{"compound": "4H-SiC", "space_group": "P63mc", "system": "W on Si's site, 4H polytype, quasi-cubic (k) Si site, charge +2, no free-carrier scattering, 1e20 defects/cm³, 300 K, relaxation-time approximation", "method": "r2SCAN + T-matrix and Boltzmann transport", "remark": "this method missed its lab check on dopants that give free carriers; the defect's scattering is probably a little low", "frequency below which phonons carry 50% of the heat [THz]": 2.6, "phonon MFP at 50% thermal conductivity accumulation [nm]": 280}